Q: What does transition-state theory on rev-vdW-DF2//r²SCAN+rVV10 give for the reaction HfCp(NMe2)3 → Hf(C5H5)(NMe2)2* + NMe2* (HfCp(NMe2)3 = (cyclopentadienyl)tris(dimethylamido)hafnium) at a full inhibitor layer of diethyl sulfide (bound by Et2S → C2H5S* + C2H5*; 2.5 per nm²) on clean Ru(0001) surface (supercell area 1.57 nm², p_gas = 10 Pa) (remark: not checked against measurements; from a constrained structure, not a true saddle; the inhibitors move aside, over an unknown barrier; the product can fall back, so it assumes a further step that takes 1 s; with estimated vibrations)?
A: The log10 of the site-normalised net rate (s⁻¹) at 150 °C, parallel reactions not considered is -37.6, the log10 of the site-normalised net rate (s⁻¹) at 250 °C, parallel reactions not considered is -34.4 and the log10 of the site-normalised net rate (s⁻¹) at 350 °C, parallel reactions not considered is -32.1.

Q: What does transition-state theory on optB88-vdW//r²SCAN+rVV10 give for the reaction FC6H4NH2 → C6H5FN* + H* (by N-H scission, opening one of the surface's Si-N bonds) on amorphous Si3N4 with 4.3 NH2 and 4.3 NH per nm² (1.16 nm² cell, gas at 10 Pa) (remark: r2SCAN+rVV10 missed its lab check on sticking probabilities; a lower path may exist; its edge-sharing tetrahedra may be unusually reactive; one patch of a glass that a learned potential made; the adsorbed and transition states count from slightly different forms of the surface; the product can fall back, so it assumes a further step that takes 1 s; the slab has a lower form)?
A: The log10 of the site-normalised net rate (s⁻¹) at 150 °C, parallel reactions not considered is -8.1, the log10 of the site-normalised net rate (s⁻¹) at 250 °C, parallel reactions not considered is -7.2, the log10 of the site-normalised net rate (s⁻¹) at 350 °C, parallel reactions not considered is -8.0 and the log10 of the site-normalised net rate (s⁻¹) at 450 °C, parallel reactions not considered is -8.8.

Q: What does transition-state theory on ωB97M-V//r²SCAN+rVV10 give for the reaction Ru(CO)3(dmbd·H)* + H2 → RuH(CO)3* + dmbd·H2 on methylated amorphous SiO2 (a model of SiOCH), with 2.8 Si-CH3 and 1.4 OH per nm², carrying the product of O-H* + Ru(dmbd)(CO)3 → O-Ru(CO)3(dmbd·H)* (supercell area 1.45 nm², p_gas = 10 Pa) (remark: not checked against measurements; a higher saddle may lie on the way; one patch of a glass that a learned potential made; the slab may have a lower form)?
A: The log10 of the site-normalised net rate (s⁻¹) at 150 °C, parallel reactions not considered is -8.4, the log10 of the site-normalised net rate (s⁻¹) at 250 °C, parallel reactions not considered is -6.1, the log10 of the site-normalised net rate (s⁻¹) at 350 °C, parallel reactions not considered is -4.5 and the log10 of the site-normalised net rate (s⁻¹) at 450 °C, parallel reactions not considered is -3.3.

Q: What does transition-state theory on optB88-vdW//r²SCAN+rVV10 give for the reaction Hf(NMe2)4 → Hf(NMe2)3* + NMe2* (Hf(NMe2)4 = tetrakis(dimethylamido)hafnium) at a full inhibitor layer of acetic acid (bound by AcOH → C2H3O2* + H*; 3.2 per nm²), less one molecule per cell, on clean C54-TiSi2(001) (supercell area 1.57 nm², p_gas = 10 Pa) (remark: not checked against measurements; no saddle was found; other bonds change too; the product can fall back, so it assumes a further step that takes 1 s; the products lie above the transition state; the slab has a lower form; with estimated vibrations)?
A: The log10 of the site-normalised net rate (s⁻¹) at 150 °C, parallel reactions not considered is -19.3, the log10 of the site-normalised net rate (s⁻¹) at 250 °C, parallel reactions not considered is -18.7 and the log10 of the site-normalised net rate (s⁻¹) at 350 °C, parallel reactions not considered is -18.7.

Task: estimate the transition-state theory on r²SCAN+rVV10 result for the reaction Ru(dmbd)(CO)3 → Ru(dmbd)(CO)2* + CO (Ru(dmbd)(CO)3 = tricarbonyl(2,3-dimethylbutadiene)ruthenium) on amorphous HfO2 film surface with an areal OH density of 6.7/nm² (supercell area 1.19 nm², p_gas = 10 Pa) (remark: this method missed its lab check on sticking probabilities; one patch of a glass that a learned potential made; other bonds change too; the saddle may be that of another motion).
Answer: log10 of the site-normalised net rate (s⁻¹) at 150 °C, parallel reactions not considered -10.4, log10 of the site-normalised net rate (s⁻¹) at 250 °C, parallel reactions not considered -8.7, log10 of the site-normalised net rate (s⁻¹) at 350 °C, parallel reactions not considered -7.5 and log10 of the site-normalised net rate (s⁻¹) at 450 °C, parallel reactions not considered -6.6

Task: estimate the transition-state theory on rev-vdW-DF2//r²SCAN+rVV10 result for the reaction AlCl3 → AlCl2* + Cl* at a full inhibitor layer of aniline (bound by aniline → C6H6N* + ½ H2; 2.0 per nm²) on bare W(110) (1.48 nm² cell, gas at 10 Pa) (remark: not checked against measurements; the product can fall back, so it assumes a further step that takes 1 s; with estimated vibrations).
Answer: log10 of the site-normalised net rate (s⁻¹) at 150 °C, parallel reactions not considered 1.7, log10 of the site-normalised net rate (s⁻¹) at 250 °C, parallel reactions not considered 1.3 and log10 of the site-normalised net rate (s⁻¹) at 350 °C, parallel reactions not considered 1.1

Task: estimate the transition-state theory on r²SCAN+rVV10 result for the reaction C2H3O2* + H2 → AcOH + H* at a full inhibitor layer of acetic acid (bound by AcOH + OH* → C2H3O2* + H2O; 5.6 per nm²) on Cu2O(100) with a bridging OH density of 5.6 nm⁻², as a model of the native oxide on Cu (supercell area 1.43 nm², p_gas = 10 Pa) (remark: this method missed its lab check on layers' densities and losses; a lower path may exist; the reference surface relaxed to a lower form).
Answer: log10 of the site-normalised net rate (s⁻¹) at 150 °C, parallel reactions not considered -6.4, log10 of the site-normalised net rate (s⁻¹) at 250 °C, parallel reactions not considered -4.7, log10 of the site-normalised net rate (s⁻¹) at 350 °C, parallel reactions not considered -3.6 and log10 of the site-normalised net rate (s⁻¹) at 450 °C, parallel reactions not considered -2.8

Q: What does transition-state theory on r²SCAN+rVV10 give for the reaction MoO2Cl2 → MoO2Cl* + Cl* at a full inhibitor layer of butyltrihydroxysilane (bound by Si(nBu)(OH)3 → SiC4H11O3* + ½ H2; 5.6 per nm²), less one molecule per cell, on TiN (100), bare (supercell area 1.78 nm², p_gas = 10 Pa) (remark: not checked against measurements; from a constrained structure, not a true saddle; the product can fall back, so it assumes a further step that takes 1 s; with estimated vibrations)?
A: The log10 of the site-normalised net rate (s⁻¹) at 250 °C, parallel reactions not considered is -8.2, the log10 of the site-normalised net rate (s⁻¹) at 400 °C, parallel reactions not considered is -9.6 and the log10 of the site-normalised net rate (s⁻¹) at 550 °C, parallel reactions not considered is -10.4.

Task: estimate the transition-state theory on r²SCAN+rVV10 result for the reaction Mo(NMe2)4 → Mo(NMe2)3* + NMe2* (with one of the surface's O pulled off it and onto the Mo; Mo(NMe2)4 = tetrakis(dimethylamido)molybdenum) on Mo native oxide, modeled as a-MoO3 with 4.1 OH/nm² (supercell area 1.46 nm², p_gas = 10 Pa) (remark: this method missed its lab check on sticking probabilities; from a constrained structure, not a true saddle; its electronic state is in doubt; one patch of a glass that a learned potential made; other bonds change too; with estimated vibrations).
Answer: log10 of the site-normalised net rate (s⁻¹) at 150 °C, parallel reactions not considered -11.4, log10 of the site-normalised net rate (s⁻¹) at 250 °C, parallel reactions not considered -6.8, log10 of the site-normalised net rate (s⁻¹) at 350 °C, parallel reactions not considered -3.8 and log10 of the site-normalised net rate (s⁻¹) at 450 °C, parallel reactions not considered -1.6

Task: estimate the transition-state theory on rev-vdW-DF2//r²SCAN+rVV10 result for the reaction RuO4 → RuO4 (which only trades O with the surface, and is left with no bond to it) on amorphous WO3 with 4.1 OH/nm² (model of the native oxide on W) (supercell area 1.46 nm², p_gas = 10 Pa) (remark: this method missed its lab check on sticking probabilities; a product has no bond to the surface, and might desorb; one patch of a glass that a learned potential made; the product can fall back, so it assumes a further step that takes 1 s; the saddle covers only part of the step; the saddle may be that of another motion).
Answer: log10 of the site-normalised net rate (s⁻¹) at 150 °C, parallel reactions not considered -8.5, log10 of the site-normalised net rate (s⁻¹) at 250 °C, parallel reactions not considered -8.8, log10 of the site-normalised net rate (s⁻¹) at 350 °C, parallel reactions not considered -9.3 and log10 of the site-normalised net rate (s⁻¹) at 450 °C, parallel reactions not considered -9.6

Q: What does transition-state theory on rev-vdW-DF2//r²SCAN+rVV10 give for the reaction [C2H5S]* + MoCl5 → Cl* + [C2H5S]MoCl4 at a full inhibitor layer of ethanethiol (bound by EtSH + OH* → C2H5S* + H2O; 4.5 per nm²) on amorphous Al2O3 film surface with an areal OH density of 7.2/nm² (supercell area 1.11 nm², p_gas = 10 Pa) (remark: not checked against measurements; from a constrained structure, not a true saddle; one patch of a glass that a learned potential made; the slab has a lower form; with estimated vibrations)?
A: The log10 of the site-normalised net rate (s⁻¹) at 250 °C, parallel reactions not considered is 3.1, the log10 of the site-normalised net rate (s⁻¹) at 400 °C, parallel reactions not considered is 1.9 and the log10 of the site-normalised net rate (s⁻¹) at 550 °C, parallel reactions not considered is 1.1.

Q: What does transition-state theory on r²SCAN+rVV10 give for the reaction [C2H5S]* + MoCl5 → Cl* + [C2H5S]MoCl4 at a full inhibitor layer of ethanethiol (bound by EtSH → C2H5S* + ½ H2; 5.9 per nm²) on clean Mo(110) surface (supercell area 1.54 nm², p_gas = 10 Pa) (remark: not checked against measurements; each molecule is taken to wait as the bound ion; from a constrained structure, not a true saddle; the adsorbed precursor is ionized, so this holds only at about one per cell; the products lie above the transition state; the top may be a constrained point on the way into the layer; with estimated vibrations)?
A: The log10 of the site-normalised net rate (s⁻¹) at 250 °C, parallel reactions not considered is -4.9, the log10 of the site-normalised net rate (s⁻¹) at 400 °C, parallel reactions not considered is -0.3 and the log10 of the site-normalised net rate (s⁻¹) at 550 °C, parallel reactions not considered is 2.1.

Task: estimate the transition-state theory on rev-vdW-DF2//r²SCAN+rVV10 result for the reaction [C2H5O]* + Hf(NMe2)4 → NMe2* + [C2H5O]Hf(NMe2)3 (Hf(NMe2)4 = tetrakis(dimethylamido)hafnium) at a full inhibitor layer of ethanol (bound by EtOH → C2H5O* + ½ H2; 5.4 per nm²), less one molecule per cell, on clean Co(0001) surface (supercell area 1.47 nm², p_gas = 10 Pa) (remark: not checked against measurements; an unconfirmed saddle; the reference layer relaxed to a lower form; with estimated vibrations).
Answer: log10 of the site-normalised net rate (s⁻¹) at 150 °C, parallel reactions not considered -21.0, log10 of the site-normalised net rate (s⁻¹) at 250 °C, parallel reactions not considered -18.0 and log10 of the site-normalised net rate (s⁻¹) at 350 °C, parallel reactions not considered -15.9

Task: estimate the transition-state theory on r²SCAN+rVV10 result for the reaction [C4H10N]* + HfCl4 → Cl* + [C4H10N]HfCl3 at a full inhibitor layer of butylamine (bound by BuNH2 → C4H10N* + ½ H2; 6.1 per nm²) on clean Cu(111) surface (supercell area 1.48 nm², p_gas = 10 Pa) (remark: not checked against measurements; from a constrained structure, not a true saddle; the final products' energy is unknown; with estimated vibrations).
Answer: log10 of the site-normalised net rate (s⁻¹) at 150 °C, parallel reactions not considered -25.0, log10 of the site-normalised net rate (s⁻¹) at 250 °C, parallel reactions not considered -20.2 and log10 of the site-normalised net rate (s⁻¹) at 350 °C, parallel reactions not considered -16.9

Q: What does transition-state theory on ωB97M-V//r²SCAN+rVV10 give for the reaction EtOH → OEt* + H* (by O-H scission; EtOH = ethanol) on amorphous Ta2O5 film surface with an areal OH density of 4.7/nm² (supercell area 1.27 nm², p_gas = 10 Pa) (remark: r2SCAN+rVV10 missed its lab check on sticking probabilities; a lower path may exist; one patch of a glass that a learned potential made; the product can fall back, so it assumes a further step that takes 1 s; the slab has a lower form; with estimated vibrations)?
A: The log10 of the site-normalised net rate (s⁻¹) at 150 °C, parallel reactions not considered is -2.0, the log10 of the site-normalised net rate (s⁻¹) at 250 °C, parallel reactions not considered is -3.5, the log10 of the site-normalised net rate (s⁻¹) at 350 °C, parallel reactions not considered is -5.1 and the log10 of the site-normalised net rate (s⁻¹) at 450 °C, parallel reactions not considered is -6.2.

Task: estimate the transition-state theory on rev-vdW-DF2//r²SCAN+rVV10 result for the reaction O-[C4H12NSi]* + Hf(NMe2)4 → O-Hf(NMe2)3* + [C4H12NSi]NMe2* (Hf(NMe2)4 = tetrakis(dimethylamido)hafnium) at a full inhibitor layer of bis(dimethylamino)dimethylsilane (bound by SiMe2(NMe2)2 + H* → SiC4H12N* + C2H7N; 2.3 per nm²) on hydroxylated monoclinic ZrO2(-111) with 4.5 bridging OH nm⁻² (supercell area 1.33 nm², p_gas = 10 Pa) (remark: not checked against measurements; from a constrained structure, not a true saddle; the final products' energy is unknown; the reference layer relaxed to a lower form; with estimated vibrations).
Answer: log10 of the site-normalised net rate (s⁻¹) at 150 °C, parallel reactions not considered -52.3, log10 of the site-normalised net rate (s⁻¹) at 250 °C, parallel reactions not considered -43.9 and log10 of the site-normalised net rate (s⁻¹) at 350 °C, parallel reactions not considered -38.1